First-principles data

1. F-terminated Si(100)-(2×1), one F per dimer atom, etch step (*Ge)2SiF2 + HF(g) → (*Ge)SiF3 + *GeH (HF breaking the Si-Ge back bond; once the site has reacted with 1 F2; Ge in place of two of the site's Si neighbours), 1.18 nm² slab cell: transition-state theory on RPBE//r2SCAN+rVV10 (remark: r2SCAN+rVV10 missed its lab check on barriers) log10 of the reaction rate per free site (s⁻¹) from the gas at 1 Torr and 25 °C -19.3, log10 of the reaction rate per free site (s⁻¹) from the gas at 1 Torr and 250 °C -9.9, log10 of the reaction rate per free site (s⁻¹) from the gas at 1 Torr and 600 °C -4.8
2. amorphous SiO2 surface with 4.1 OH nm⁻², etch step (*O)SiF3 + H2O(g) → *OH + SiF3(OH)(g) (H2O breaking the last Si-O back bond; once the site has reacted with 1 HF), 1.45 nm² cell, Si site starting with 1.56, 1.57 and 1.57 Å bonds to F and one 1.59 Å bond to O: transition-state theory on ωB97M-V//r2SCAN+rVV10 (remark: r2SCAN+rVV10 missed its lab check on barriers; a higher saddle may lie on the way; one patch of a glass that a learned potential made; one site of one small amorphous model; the surface is metastable, as it has a lower form) log10 of the reaction rate per free site (s⁻¹) from the gas at 1 Torr and 250 °C -3.2, log10 of the reaction rate per free site (s⁻¹) from the gas at 1 Torr and 600 °C -1.2, base-10 logarithm of the forward rate constant in s⁻¹ at 25 °C, with the adsorbed state as the initial state -7.9, base-10 logarithm of the forward rate constant in s⁻¹ at 250 °C, with the adsorbed state as the initial state 0.7, base-10 logarithm of the forward rate constant in s⁻¹ at 600 °C, with the adsorbed state as the initial state 5.2
3. H-covered Si(001)-2×1, reaction Si2H6(g) + H* → Si2H5* + H2(g) (exchange with a surface group; the molecule's Si atom gives one of its own H atoms to the leaving group, and takes the surface's) at a surface Ge atom next to Si, in-plane supercell area 2.36 nm²: transition-state theory on ωB97M-V//r2SCAN+rVV10 (remark: not checked against measurements) log10 of the reaction rate per free site in s⁻¹ from the gas at 1 Torr and 400 °C -10.3, log10 of the reaction rate per free site in s⁻¹ from the gas at 1 Torr and 600 °C -7.1, log10 of the reaction rate per free site in s⁻¹ from the gas at 1 Torr and 800 °C -4.9, log10 of the reaction rate per free site in s⁻¹ from the gas at 1 Torr and 1000 °C -3.5, base-10 logarithm of the rate constant (s⁻¹) at 400 °C, with the adsorbed state as the initial state -3.0, base-10 logarithm of the rate constant (s⁻¹) at 600 °C, with the adsorbed state as the initial state 0.9